Simulation summary

formula & symmetry & case & functional & result \\
\hline
MgTiZn2 & Fm-3m & - & mBEEF & density of states N(E) averaged over approximately E_F ± 0.2 eV 0.493 states/eV per atom; Fermi velocity averaged over the Fermi surface 3.822 10⁵ m/s \\
Sc5Au4In (101) & P4/mmm & d_slab = 13.2 Å & HSE06 & density of states N(E) averaged over approximately E_F ± 0.2 eV 0.372 states/eV per atom \\